We ran r²SCAN+U on KNa2PuBr6 (R3) and found that its nearest neighbours (Pu–Br) is 2.90 Å, its nearest neighbours (Na–Br) is 2.92 Å and its nearest neighbours (K–Br) is 3.20 Å.
When the lutetium iron boride LuFeB4 (Pbam) is calculated with r²SCAN, the nearest neighbours (B–B) is 1.70 Å, the nearest neighbours (Fe–B) is 2.20 Å and the nearest neighbours (Lu–B) is 2.53 Å.
We ran r²SCAN on the Zr-Rh-Cu compound ZrRhCu2 (I4/mmm) and found that its nearest neighbours (Cu–Cu) is 2.65 Å and its nearest neighbours (Zr–Rh) is 2.65 Å.
We ran r²SCAN+rVV10 on the thallium copper uranium selenide TlCuUSe4 (P2_1/m) and found that its nearest neighbours (Cu–Se) is 2.35 Å, its nearest neighbours (U–Se) is 2.73 Å and its nearest neighbours (Tl–Se) is 3.16 Å.
When the barium gold gallium antimonide Ba2Au3GaSb4 (P-4m2) is calculated with r²SCAN+rVV10, the nearest neighbours (Au–Sb) is 2.71 Å, the nearest neighbours (Ga–Sb) is 2.83 Å and the nearest neighbours (Ba–Au) is 3.64 Å.
We ran r²SCAN+rVV10 on C14H22Cl4N2NiO10 (P-1) and found that its nearest neighbours (Ni–O) is 2.00 Å.
We ran r²SCAN on the potassium lithium palladium fluoride K2LiPdF6 (I4/mmm) and found that its nearest neighbours (Li–F) is 1.96 Å, its nearest neighbours (Pd–F) is 1.96 Å and its nearest neighbours (K–F) is 2.84 Å.
We ran r²SCAN on the Hf-Ir-Al compound HfIr4Al3 (P4/mmm) and found that its nearest neighbours (Ir–Al) is 2.61 Å and its nearest neighbours (Hf–Ir) is 2.74 Å.
When Gd2CdS4 (Fd-3m) is calculated with r²SCAN+rVV10, the nearest neighbours (Cd–S) is 2.56 Å and the nearest neighbours (Gd–S) is 2.76 Å.
When the strontium copper manganese selenide SrCuMnSe3 (Cmcm) is calculated with r²SCAN, the nearest neighbours (Cu–Se) is 2.41 Å, the nearest neighbours (Mn–Se) is 2.64 Å and the nearest neighbours (Sr–Se) is 3.15 Å.
We ran r²SCAN on the Ba-Pd-Ag compound Ba6PdAg5 (Cmmm) and found that its nearest neighbours (Ba–Pd) is 3.41 Å and its nearest neighbours (Ba–Ag) is 3.45 Å.
When the copper indium titanium selenide CuInTi4Se8 (R3m) is calculated with r²SCAN, the nearest neighbours (Cu–Se) is 2.37 Å, the nearest neighbours (Ti–Se) is 2.51 Å and the nearest neighbours (In–Se) is 2.56 Å.
When the lithium copper tin oxide Li3Cu4SnO8 (C2/m) is calculated with r²SCAN, the nearest neighbours (Cu–O) is 1.92 Å, the nearest neighbours (Li–O) is 2.04 Å and the nearest neighbours (Sn–O) is 2.05 Å.
We ran r²SCAN on NiPSb (P2_1/c) and found that its nearest neighbours (Ni–P) is 2.26 Å and its nearest neighbours (Ni–Sb) is 2.54 Å.
We ran r²SCAN on the Ca-Mg-Ir compound Ca4Mg3Ir2 (C2/m) and found that its nearest neighbours (Mg–Ir) is 2.68 Å and its nearest neighbours (Ca–Ir) is 2.92 Å.
When the Hf-Au-Zn compound HfAu8Zn2 (C2/m) is calculated with r²SCAN, the nearest neighbours (Au–Zn) is 2.71 Å and the nearest neighbours (Hf–Au) is 2.85 Å.